cluster of 5 Sb atoms on the clean Ti termination of TiN(111), without surface reaction
functional: r2SCAN+rVV10
remark: this method missed its lab check; a larger cell may hold a lower, longer shape; the program warned about an electronic state; the slab's magnetism may be an artefact; the heaped form may be barely stable, or a saddle
energy of the heaped or upright form less the flat-lying form: 4.98 eV